First-principles data

Compound, Case, Theory, Remark, Result
reaction chd* → cyclo[CH2CHCHCHCHCH]* + H* on Ir(111) precovered with 2.5 Me-amd per nm², "1.61 nm² cell, Me-amd: N,N'-dimethylacetamidinate, chd: 1,3-cyclohexadiene", harmonic transition-state theory on RPBE//rev-vdW-DF2, "any barrier to entering the layer is left out; may be too fast, as any rise to the separated fragments isn't counted", "log10 of the reactive sticking probability at 300 °C, assuming no blocking by the layer -22.2"
cleavage of SiH2I2* into SiH2I* and I* on the (111) face of Ni/Si-terminated NiSi predosed with 1.9 acac per square nanometre, "1.54 nm² cell, acac: acetylacetonate", harmonic transition-state theory on rev-vdW-DF2, this method missed its lab check on clean surfaces' barriers; any barrier to entering the layer is left out; no saddle was found on the path, "log10 of the reactive sticking probability at 300 °C, assuming no blocking by the layer -0.1"
HI* dissociation to H* + I* on I-precovered (6.5 nm⁻²) Si-terminated TaSi2(10-12), supercell area of 1.53 nm², harmonic transition-state theory on rev-vdW-DF2, "this method missed its lab check on clean surfaces' barriers; the barrier may be too high, as the path starts above the reactants' lowest state; the layer rearranges into a higher form than its reference, and a lower one may exist; the search may have missed a lower arrangement of the layer", "log10 of the reactive sticking probability at 300 °C, assuming no blocking by the layer -8.8"
the reaction N2H4* → NH2NH* + H* on Mo(321) precovered with 2.4 (Cp) per nm², 1.67 nm² cell, harmonic transition-state theory on r2SCAN+rVV10//rev-vdW-DF2, the same calculation in rev-vdW-DF2 missed its lab check on clean surfaces' barriers; the layer has a lower arrangement that the search missed; any barrier to entering the layer is left out, "log10 of the reactive sticking probability at 300 °C, assuming no blocking by the layer 0.0"
reaction SiF3N(CH3)2* → N(CH3)2* + SiF3* on Si-terminated PtSi(011) (axes b < a < c), -, harmonic transition-state theory on optB88-vdW//rev-vdW-DF2, the same calculation in rev-vdW-DF2 missed its lab check on barriers, log10 of the reaction probability per gas-surface collision at 300 °C -1.5
reaction Ru(CH2CHCH2)2(cod)* → Ru(CH2CHCH2)(cod)* + CH2CHCH2* on Ru(0001) precovered with 7.5 O per nm², "1.59 nm² cell, cod: 1,5-cyclooctadiene", harmonic transition-state theory on optB88-vdW//rev-vdW-DF2, "the same calculation in rev-vdW-DF2 missed its lab check on clean surfaces' barriers; any barrier to entering the layer is left out; the saddle is mainly another motion than the bond's breaking; may be too fast, as any rise to the separated fragments isn't counted", "log10 of the reactive sticking probability at 300 °C, assuming no blocking by the layer -0.2"
"step AlCl3* → AlCl2* + Cl* on EtCp-precovered NiAl(110) (Al/Ni termination, 3.0 EtCp nm⁻²)", supercell area of 1.64 nm², harmonic transition-state theory on rev-vdW-DF2, "this method missed its lab check on clean surfaces' barriers; any barrier to entering the layer is left out; may be too fast, as any rise to the separated fragments isn't counted", "log10 of the reactive sticking probability at 300 °C, assuming no blocking by the layer 0.0"
the reaction Ti(CH3)2Cp2* → Ti(CH3)Cp2* + CH3* on Si-terminated C54-TiSi2(111) precovered with 5.5 I per nm², 1.82 nm² cell, harmonic transition-state theory on rev-vdW-DF2, "this method missed its lab check on clean surfaces' barriers; any barrier to entering the layer is left out; no saddle, and the path may rise further; may be too fast, as any rise to the separated fragments isn't counted", "log10 of the reactive sticking probability at 300 °C, assuming no blocking by the layer -2.6"